First-principles data

Sn3Si5 (C2/c) by PET-OMAD-S (machine-learned potential) → shear modulus (VRH average) 31.69 GPa, VRH Young's modulus 81.50 GPa, isotropic Poisson ratio (VRH) 0.286, empirical Vickers hardness estimate 4.785 GPa, polycrystalline P-wave velocity 5.056 km/s, S-wave velocity of the polycrystalline material 2.768 km/s
monoclinic TiWTa$_4$C$_6$ (C2/m) by vdW-DF-cx → calculated energy gap 0.0 eV
LaCr2Tl2Al8 (Cmcm) by GGA-PBE → largest single-site spin moment (m$_{max}$) 2.300 μ_B
orthorhombic ReWO$_6$ (Pmma) by r²SCAN+rVV10 (remark: doubtful) → density of states within about 0.4 eV of the Fermi energy 0.190 states/eV per atom
orthorhombic Ag$_5$F$_3$I$_2$ (Immm), at 1.5 GPa by PBE+D3(BJ) → atomic volume 19 Å³/atom
rhombohedral ordered Sc$_{0.8}$In$_{0.2}$N (R-3m), (0001) plane strained biaxially by -0.8% by GGA-PBEsol → atomic volume 11 Å³/atom
Li3N (P6/mmm), -0.5% biaxial strain in the (0001) plane by HSE06@PBE → calculated E$_g$^dir 2.315 eV
monoclinic ordered ZnS$_{0.75}$Te$_{0.25}$ (Cm), at 2 GPa by HSE06@PBE → calculated energy gap 1.8 eV